Computed values

HSE06 run on O vacancy with 2 added H atoms near the amorphous HfO₂/amorphous In₂O₃ interface, within non-crystalline HfO₂, 5.4 Å from interface no. 1 (remark: one site in one model; shallow levels aren't counted; the passivant doesn't stay bonded at the defect; a nearby site is lower; a lower state of another sort isn't counted) finished: stable charge state q for any EF in the a-In₂O₃ gap = 4 e